First-principles data

compound & case & method & remark & result \\
\hline
amorphous multicomponent oxide with In, Ga and Zn cations in a mole ratio of 2:1:3 & Zn atom (bonded to 4 O at 1.93 to 2.08 Å), pristine, quenched model 7 & LAK on r2SCAN geometries & such values missed their lab check; a learned potential made the glass & ⁶⁷Zn NQCC (C_Q) 25.5 MHz \\
amorphous multicomponent oxide with In, Ga and Zn cations in a mole ratio of 1:3:6 & Zn atom (neighbours O at 1.93, 2.01 and 2.09 Å; H at 1.63 Å; nearest metal In at 3.14 Å; 1.63 Å from the defect) at an O vacancy holding one H (charge -1; as H on metal; the missing O was bonded to 4 Zn; nearest metals Zn at 1.6 Å, Zn at 1.8 Å, Zn at 1.8 Å, Zn at 2.3 Å and Zn at 3.1 Å) & DFT (r2SCAN) & such values missed their lab check; a learned potential made the glass; metals trap two of the electrons, and in HSE06 such forms are almost never as stable as charge +1 & ⁶⁷Zn NQCC (C_Q) -12.8 MHz; quadrupolar asymmetry parameter η$_Q$ 0.40 \\
amorphous In-Zn-O with In:Zn = 1:2 & Zn atom (neighbours O at 1.83, 1.83 and 2.00 Å; nearest metal Zn at 2.98 Å; 2.14 Å from the defect) at an O vacancy (charge +2; the missing O was bonded to 1 In and 3 Zn; nearest metals Zn at 2.1 Å, Zn at 2.3 Å, In at 2.6 Å, Zn at 2.9 Å and Zn at 2.9 Å) & DFT (r2SCAN) & such values missed their lab check; a learned potential made the glass & ⁶⁷Zn NQCC (C_Q) 50.8 MHz; quadrupolar asymmetry parameter η$_Q$ 0.74 \\
amorphous Ga-Zn-O with Ga:Zn = 1:5 & Zn atom (neighbours O at 1.92, 2.00 and 2.09 Å; H at 1.67 Å; nearest metal Zn at 2.87 Å; 1.67 Å from the defect) at an O vacancy holding two H (charge +2; as one H on metal and a hydroxyl; the missing O was bonded to 4 Zn; nearest metals Zn at 1.9 Å, Zn at 1.9 Å, Zn at 2.3 Å, Zn at 2.9 Å and Zn at 3.1 Å) & LAK on r2SCAN geometries & such values missed their lab check; a learned potential made the glass & ⁶⁷Zn NQCC (C_Q) 19.4 MHz; quadrupolar asymmetry parameter η$_Q$ 0.24 \\
amorphous Ga-Zn-O with Ga:Zn = 1:2 & Zn atom (bonded to 4 O at 1.94 to 2.03 Å), pristine, quenched model 4 & r2SCAN with semicore states & such values missed their lab check; a learned potential made the glass; the sign means little, as η is near 1 & ⁶⁷Zn NQCC (C_Q) 15.9 MHz \\
amorphous In-Zn-O with In:Zn = 1:3 & Zn atom (bonded to 4 O; 3.03 Å from the defect) at an O vacancy (charge +2; the missing O was bonded to 4 Zn; nearest metals Zn at 1.5 Å, Zn at 1.9 Å, Zn at 2.8 Å, Zn at 2.9 Å and Zn at 3.0 Å) & DFT (r2SCAN) & such values missed their lab check; a learned potential made the glass; includes a lasting rearrangement of the glass & ⁶⁷Zn NQCC (C_Q) 25.5 MHz; quadrupolar asymmetry parameter η$_Q$ 0.23 \\
amorphous Ga-Zn-O with Ga:Zn = 1:1 & Zn atom (bonded to 4 O; to 3 O without the defect; 3.58 Å from the defect) at an O vacancy holding one H (charge -1; as H on metal; the missing O was bonded to 2 Ga and 1 Zn; nearest metals Ga at 1.2 Å, Ga at 1.7 Å, Zn at 2.7 Å, Ga at 3.5 Å and Zn at 3.6 Å) & DFT (r2SCAN) & such values missed their lab check; a learned potential made the glass; metals trap two of the electrons & ⁶⁷Zn NQCC (C_Q) -26.7 MHz; quadrupolar asymmetry parameter η$_Q$ 0.81 \\
amorphous In-Zn-O with In:Zn = 1:5 & Zn atom (bonded to 5 O; to 4 O without the defect; 3.75 Å from the defect) at interstitial H (charge -1; as H on metal; nearest metals Zn at 1.7 Å, Zn at 1.7 Å, Zn at 1.7 Å, Zn at 3.3 Å and Zn at 3.4 Å) & LAK on r2SCAN geometries & such values missed their lab check; a learned potential made the glass; usually not the lowest form at this charge & ⁶⁷Zn NQCC (C_Q) 19.2 MHz \\